With DFT (PBEsol), we obtain for SnSi3Ge4 (P-43m) an energy relative to the composition-weighted average of SiGe and SnGe in their F-43m forms of 36.44 meV per atom. Calculations on a (010) slab of AgTlTe (Pnma, no. 62) (t_film = 4.9 Å) with DFT (PBE) yield an electron affinity χ of 3.18 eV.